Calculated properties

Tl2Al4Te9 (space group #12) was studied in HSE, where its calculated minimum direct energy gap equals 1.60 eV.
Within HSE, Li2LuYO4 (space group #4) is found to have a calculated minimum direct energy gap of 6.04 eV, a crystal density of 6.63 g/cm³ and an E_compound − E_competing phases of 44 meV atom⁻¹.
Within HSE, Lu3O4Cl (space group #8) is found to have a calculated minimum direct energy gap of 5.31 eV and a crystal density of 8.63 g/cm³.
FeO(OH) (space group I41md) was studied in r²SCAN, where its calculated minimum direct energy gap equals 1.51 eV.
RuOCl2 (space group #71) was studied in r2SCAN+rVV10, where its calculated minimum direct energy gap equals 0.86 eV.
La2HfO5 (space group #15) was studied in r²SCAN, where its calculated minimum direct energy gap equals 3.84 eV.
Within r2SCAN+U, manganese(II) metaphosphate (space group #15) is found to have a calculated minimum direct energy gap of 4.69 eV.
In the lab, CaF2 (Fm-3m) shows a smallest direct gap of 11.7 eV (fluorite, single crystal, Γ15-Γ1 interband transition, above exciton peak, reflection spectra). Within HSE, cubic calcium difluoride is found to have a calculated minimum direct energy gap of 9.80 eV.
ordered Cs0.6Na0.4Cl (space group #123) was studied in HSE, where its calculated minimum direct energy gap equals 5.84 eV.
Within GGA-PBE, potassium tetraselenoantimonate (space group #36) is found to have a calculated minimum direct energy gap of 1.43 eV.
Within HSE, KCu3O2 (space group P-3m1) is found to have a calculated minimum direct energy gap of 2.81 eV, a crystal density of 3.66 g/cm³ and an E_compound − E_competing phases of 27 meV atom⁻¹.
Within HSE, LaGa(BO3)2 (space group #167) is found to have a calculated minimum direct energy gap of 7.08 eV.
Ca2LuH7 (space group #156) was studied in r2SCANh, where its calculated minimum direct energy gap equals 2.21 eV, its crystal density equals 4.03 g/cm³ and its E_compound − E_competing phases equals 36 meV atom⁻¹.
Within r2SCAN+rVV10, RbFeSBr2 (space group #57) is found to have a calculated minimum direct energy gap of 1.47 eV.
Within HSE, Cu3Hg2S2Cl3 (space group #12) is found to have a calculated minimum direct energy gap of 1.91 eV.
Ba2MnFeO6 (space group C2) was studied in r2SCAN+U, where its calculated minimum direct energy gap equals 0.89 eV.
Y2ZrO4S (space group #166) was studied in HSE, where its calculated minimum direct energy gap equals 4.74 eV.
Within r2SCAN+U, SrCaMo2O6 (space group P21/m) is found to have a calculated minimum direct energy gap of 0.88 eV.
CsKSe (space group #216) was studied in HSE, where its calculated minimum direct energy gap equals 3.18 eV.
Within HSE, Be3Ga2B2S9 (space group Cc) is found to have a calculated minimum direct energy gap of 4.07 eV.
Within HSE, LiScZrO4 (space group #29) is found to have a calculated minimum direct energy gap of 5.73 eV.
Ag2PtBr6 (space group R-3) was studied in HSE, where its calculated minimum direct energy gap equals 2.09 eV.
Within HSE, Na5Ag2Cl7 (space group #139) is found to have a calculated minimum direct energy gap of 4.69 eV.
Y4Ge2BrCl3 (space group #160) was studied in HSEsol, where its calculated minimum direct energy gap equals 0.93 eV, its crystal density equals 4.10 g/cm³ and its E_compound − E_competing phases equals 1 meV atom⁻¹.